Simulation summary

With GGA-PBEsol, we obtain for Al1 B2 (11-20) [P6/mmm] (10.5 Å thick) a mean nearest-neighbor separation of 1.914 Å, a geometric slab thickness excluding atomic radii of 9.433 Å and a shortest interatomic distance of 1.653 Å.

With PBE+D3(BJ), we obtain for a sheet of InS [P-6m2] (2 layers) an electron affinity (EA) of 4.69 eV.

With r²SCAN, we obtain for Te substituting for As (Te_As) in β-BaZn2As2 [I4/mmm] (1 in every 10 substituted) an energy of substitution of 0.46 eV.

Calculations on N2 Ta1 V1 [P3m1] with r²SCAN yield a near-Fermi-level density of states (DOS, window half-width ≈ 0.4 eV) of 0.432 states/eV per atom.

Calculations on a neutral B interstitial in ZrNb3B8 [P6/mmm] (24-atom cell) with MS2 yield a near-Fermi-level density of states (DOS, window half-width ≈ 0.4 eV) of 0.283 states/eV per atom.

Calculations on Al1 As5 Ga3 In2 Sb1 [Cm] with PET-OMat-S (machine-learned potential) yield a VRH shear modulus G of 28.91 GPa, a Young's modulus (Voigt–Reuss–Hill average) of 73.08 GPa, a highest Γ-point phonon frequency of the simulation cell of 319.4 1/cm and an In2Ga3AlAs6–In2Ga3AlSb6 mixing energy (Cm endmembers as reference) of 25.10 meV/atom.

Calculations on Lu1 O6 Sc1 Y2 [Cm] with GGA-PBEsol yield a Debye temperature from elastic constants of 338.6 K.

Calculations on Hg3 Se2 Te1 (010) [Imm2] (13.6 Å thick) with GGA-PBE yield a calculated E_gap of 0.20 eV.

When As2 Se3 (phase not stated) is measured, the formation enthalpy is -102.6 kJ/mol. With r²SCAN, we obtain for As2 Se3 [C2/m] (remark: doubtful: it includes the strain energy of another functional's geometry) a formation energy from the elements of -0.09 eV atom⁻¹.

Calculations on the (010) surface of Na2CoRuO4 [C2/m] (6.1 Å film) with GGA-PBE yield an electron affinity (EA) of 3.38 eV.

Calculations on L12 NiPt3 [Pm-3m] with GGA-PBE (remark: doubtful: the average over energy may be far from the value at the Fermi level itself, and can even change the other way) yield a near-Fermi-level density of states (DOS, window half-width ≈ 0.4 eV) of 1.486 states/eV per atom.

Calculations on a 2D slab of Cl1 Ga1 Te1 [Pnnm] (3L) with PBE+D3(BJ) yield an energy of cleavage of 0.27 J/m^2.